{"formula": "Al2Co8MoNb", "sg": "P3m1, #156", "xc": "r2SCAN+rVV10", "density of states within about 0.4 eV of the Fermi level [states/eV per atom]": 0.945, "spin polarisation near the Fermi level [%]": -39.34, "largest spin moment on one atom [μB]": 1.854}
{"formula": "Fe2Mn2Ni3", "sg": "I4mm, #107", "xc": "PBEsol", "remark": "doubtful", "density of states within about 0.4 eV of the Fermi level [states/eV per atom]": 1.226, "spin polarisation near the Fermi level [%]": 9.90, "largest spin moment on one atom [μB]": 2.423}
{"formula": "CrIr3", "sg": "P6_3/mmc, #194", "xc": "LDA", "density of states within about 0.4 eV of the Fermi level [states/eV per atom]": 0.870, "spin polarisation near the Fermi level [%]": 14.51, "largest spin moment on one atom [μB]": 0.515}
{"formula": "L12 PdCu3", "sg": "Pm-3m", "case": "Mo substituting for Pd, 25% Mo", "xc": "LDA (VWN)", "density of states within about 0.4 eV of the Fermi level [states/eV per atom]": 0.635}
{"formula": "PbSi3", "sg": "P-4m2, #115", "xc": "r2SCAN", "density of states within about 0.4 eV of the Fermi level [states/eV per atom]": 0.052}
{"formula": "Mo2S8VZr", "sg": "Pmm2, #25", "case": "Te_S (next to 2 Mo and 1 V), 1 of 16 replaced", "xc": "HSE06+D3(BJ)", "density of states within about 0.4 eV of the Fermi level [states/eV per atom]": 0.303}
{"formula": "Al3PtY4", "sg": "Pmm2, #25", "case": "neutral V_Pt, 32-atom host supercell", "xc": "r2SCAN", "density of states within about 0.4 eV of the Fermi level [states/eV per atom]": 0.808}
{"formula": "Hf7TiC8", "sg": "R-3m", "case": "Zr substituting for Hf (site 2 of 4), 1 in 21", "xc": "r2SCAN+SOC", "density of states within about 0.4 eV of the Fermi level [states/eV per atom]": 0.127}
{"formula": "PrBi2O4Br", "sg": "P4/mmm", "xc": "PBEsol", "density of states within about 0.4 eV of the Fermi level [states/eV per atom]": 0.741, "spin polarisation near the Fermi level [%]": 96.20, "largest spin moment on one atom [μB]": 1.746}
{"formula": "AuNb7", "sg": "P4/mmm, #123", "case": "Ta_Nb (site 3 of 3), 1 of 28 replaced", "xc": "rev-vdW-DF2", "density of states within about 0.4 eV of the Fermi level [states/eV per atom]": 0.897}
{"formula": "A15 triniobium aluminide", "case": "Ru_Nb, 1 of 24 replaced", "xc": "r2SCAN+SOC", "density of states within about 0.4 eV of the Fermi level [states/eV per atom]": 1.094}
{"formula": "Al2NiPt", "sg": "I-4m2, #119", "xc": "PBEsol", "density of states within about 0.4 eV of the Fermi level [states/eV per atom]": 0.268}